Computed values

Compound  Space group  System  Method  Remark  Result
[Hf(NO3)(OH)3(H2O)3] in water  -  capped octahedral, singlet, ligand bound by 1 O; ligand, in any protonation state: nitrate  ωB97M-V/SMD//B3LYP-D4 with no outer waters  -  IAO charge on Hf 1.73 e; partial charge of the coordinated NO3 group in the intrinsic atomic orbital basis -0.72 e; mean q_IAO per H₂O ligand 0.17 e; mean IAO partial charge on the OH ligands -0.50 e; highest IAO charge on any H atom 0.439 e
bond scission of adsorbed SiBrN(CH3)2 that gives N(CH3)2* and SiBr* on the Si-terminated (110) surface of Mo3Si  -  -  RPBE//rev-vdW-DF2  not checked against measurements  ΔE of reaction with adsorbates at infinite separation 0.22 eV
cubic ruthenium aluminide (RuAl)  Pm-3m  Li_Ru center  PBEsol on r2SCAN geometries  not checked against measurements  Li impurity formation energy, referenced to bulk Li and bulk Ru 0.56 eV
SiF4 on p(2×1)-O/W(110), 0.5 ML O in threefold hollows  -  intact molecule, surface coverage 0.88 nm^-2  r2SCAN+rVV10  -  E_def,surf 0.00 eV; adsorbate deformation energy 0.02 eV; adsorbate-surface interaction energy E_int at the adsorbed geometry -0.40 eV; Ec^nl contribution to E_ads -0.23 eV; adsorption ΔZPE 0.01 eV; highest harmonic vibrational frequency of the adsorbate 1022 cm^-1
SrHfO3 (perovskite, 8 f.u.) with Ga-for-Hf substitution (×1) and interstitial H (×1)  -  lowest-energy config. found, stress = 0, SG P1, pseudocubic a ≤ b ≤ c, single domain, 0 K, const. strain  LDA  not checked against measurements  effective k value along c over ±1 MV/cm 29.6; change in c-axis polarization from 0 to 1 MV/cm 2.53 μC/cm²; energy stored per unit volume in a 1 MV/cm field parallel to c 1.26 J/cm³
Cu2O(100) model of the Cu native oxide, with 5.6 bridging OH sites per nm²  -  isopropoxodimethylaluminium adsorbed, supercell area of 1.43 nm²  r2SCAN+rVV10  includes a rearrangement of the surface  adsorption-induced change in cell dipole moment, positive with the positive end outward -0.03 e Å; ΔE_ZPE of adsorption 0.06 eV; adsorption entropy from harmonic vibrational frequencies at 250 °C and 1 bar -227 J/(mol K)
wurtzite Ga0.75Sc0.25N doped with O (6.25% of anion sites), charge-compensated by cation vacancies (2.08% of cation sites)  -  zero pressure, one Ga35Sc12N45O3 SQS  r2SCAN  not checked against measurements  c-axis longitudinal acoustic velocity with piezoelectric stiffening 7.18 km s⁻¹
WSi2  I4/mmm  slip by [100] on (011), between atomic planes 0.98 Å apart  r2SCAN  -  Burgers vector magnitude of the slip 3.211 Å
Cu_6 cluster on low-cristobalite SiO2(101) with 4.9 single silanol groups per square nanometre  -  most stable configuration found, no reaction with the surface  r2SCAN+rVV10  this method missed its lab check  island binding energy per atom with respect to well-separated adatoms (> 0 if bound) 1.72 eV; energy per atom relative to the bulk metal 1.74 eV; per-atom atomisation energy of the adsorbed cluster into gas-phase atoms, leaving the clean slab 2.40 eV; energy required to break up into separate 4- and 2-atom clusters on the surface 2.29 eV; energy required to break up into separate 3- and 3-atom clusters on the surface 2.98 eV
the Al vacancy on Al/Ta-terminated D022 Al3Ta(112)  -  ideal cut  RPBE  not checked against measurements; its lowest form is Ta vacancy plus Ta on Al's site  E_form^eff (T = 300 °C, vs. bulk crystal at exact stoichiometry) 1.06 eV
gas-phase dissociation α-terpinene → C7H9 (SMILES CC1=CC=[C]CC1) + iPr  -  parent molecule: 1-isopropyl-4-methyl-1,3-cyclohexadiene  B2GP-PLYP-D3(BJ)//ωB97X-D3(BJ)  not checked against measurements  bond dissociation energy at 0 K 4.25 eV
aminated (001) surface of monoclinic HfO2, with 3.8 bridging NH2 and 3.8 bridging OH per nm²  -  etch step *Hf + *OH + HCl(g) → *Hf-Cl + H2O(g) (HCl turning OH into H2O), cell area 1.06 nm²  ωB97M-V//r2SCAN+rVV10  not checked against measurements; the surface is metastable, as it has a lower form  forward activation barrier starting from the adsorbed reactant 0.21 eV; energy of the transition state relative to the isolated reactants -0.04 eV
the aqueous oxidation of the Si-Ge bond of Si(GeH3)(OH)2-GeH3 (a cluster model of SiGe) by H2SO5  -  3 further explicit waters, etchant at 1 mol/L, its parts already together, one-step oxidation  r2SCAN-D4/SMD//B3LYP-D4  this method missed its lab check; a structure keeps a stray imaginary mode  Gibbs energy of the transition state relative to the separated reactants (Si-O forms, Ge-O forms, Si-Ge breaks, O-O breaks and 2 H transfers, 25 °C) 48.2 kJ/mol
Ba,Nb-codoped polar orthorhombic HfO2 (Pca2₁) with 3.12% Ba and 6.25% Nb on the cation sites  -  at zero stress, single quasirandom Hf29Nb2BaO64 supercell without domain walls, tensor axes: 1 long axis, 3 along P (P = 0 in fluorite)  r2SCAN+rVV10  -  e33^clamped-ion 0.62 C m⁻²; internal-strain contribution to the piezoelectric constant e33 -2.13 C m⁻²; clamped-ion component C33 of the elastic tensor 442 GPa
a-Al2O3 (7.2 OH/nm²)  -  reaction [C6H6N]* + MoCl5 → Cl* + [C6H6N]MoCl4 at a full inhibitor layer of aniline (bound by aniline + OH* → C6H6N* + H2O; 4.5 per nm²), less one molecule per cell,, supercell area of 1.11 nm²  rev-vdW-DF2//r2SCAN+rVV10  not checked against measurements; one patch of a glass that a learned potential made; the slab has a lower form  net reaction energy with reactants and products at infinite separation -0.58 eV
F-decorated O vacancy near the interface of amorphous Al2O3 on amorphous In3GaZn2O8  -  1.3 Å from interface 1 on the amorphous Al2O3 side  HSE06  one site in one model; not checked against measurements  F binding energy at fixed charge state q = +1 (free-atom reference, positive = bound) 6.88 eV
W + Hg system (two neutral atoms in free space)  -  lowest state found, impact parameter b = 0, vs. Ecm  scalar-relativistic Hartree-Fock  not checked against measurements; lacks spin-orbit coupling, which matters here  minimum approach distance at an energy of 1 eV 2.485 Å; minimum approach distance at an energy of 3 eV 2.216 Å; minimum approach distance at an energy of 10 eV 1.900 Å; minimum approach distance at an energy of 30 eV 1.596 Å; minimum approach distance at an energy of 100 eV 1.276 Å
3C-silicon carbide  -  V_C-N_C, ground-state configuration in each charge state  DD-r2SCAN  not checked against measurements  lowest principal value of the elastic dipole tensor for q = -1, EF = E_VBM (positive = expansive) -27.1 eV; intermediate principal component of the defect elastic dipole in charge state -1, Fermi energy at the valence-band maximum, positive for a defect that expands the host 5.5 eV; largest elastic dipole eigenvalue at charge -1, Fermi energy at the valence-band maximum (positive if the lattice expands) 15.6 eV
rhombohedral LuHCl  R-3m  r²SCAN geometry  r2SCAN + SOC  without dispersion, so weakly bound layers or chains may lie too far apart  average Fermi velocity 3.76 ×10⁵ m/s
β-Si3N4  P63/m  interstitial Ta, charge +1, spin 1, about S6 symmetry, nucleus: N with 3 Si at 1.73 to 1.74 Å, 3.29 Å from the atom with the most spin, mean of 6 alike  r2SCAN on HSE06 geometries  -  quadrupolar coupling constant CQ for nitrogen-14 -2.27 MHz; Voronoi atomic spin population ρ 0.029 electrons
single Bi atom on unsupported monolayer hexagonal BN with a six-atom ring hole passivated by 6 H, one per rim atom  -  -  r2SCAN+rVV10  not checked against measurements; assumes that the spin changes freely  through-plane migration barrier across the sheet from the landing site 2.12 eV
an isolated pair of neutral Kr and Pd atoms  -  lowest electronic state found, head-on collision, by centre-of-mass energy  scalar-relativistic r2SCAN  not checked against measurements  minimum approach distance at an energy of 1000 eV 0.658 Å; minimum approach distance at an energy of 3000 eV 0.4682 Å
electron-impact cracking of RuOI2 gas to RuI2⁺ + O + 2e⁻  -  -  ωB97M-V//ωB97X-D3(BJ)  not checked against measurements; a ground state's spin is unsure  thermochemical threshold at 0 K 13.26 eV
gas-phase bond fission of GeFBr3 yielding GeFBr2 + Br  -  -  ωB97M-V//ωB97X-D3(BJ)  not checked against measurements  bond dissociation energy at 0 K 3.07 eV